- Sn4CdTe5 (I4): PET-OMAD-S (machine-learned potential) elastic tensor component C44 10.38 GPa, VRH Poisson's ratio 0.294, aggregate compressional wave velocity VP 3.205 km s⁻¹, aggregate shear-wave velocity VS 1.730 km s⁻¹, elastic Debye temperature θD 184.8 K
- Ba2Mo2PO5 (P4/mmm): r2SCAN meta-GGA cell volume per atom 14.7 Å3/atom
- Ca2MnCl6 (R-3): DFT-LDA (remark: doubtful) average electron effective mass 4.10 m0
- Hg3Zn3Se5Te (P3m1): SevenNet-0 (machine-learned potential) (remark: without LO-TO splitting) top zone-centre optical mode 192 cm-1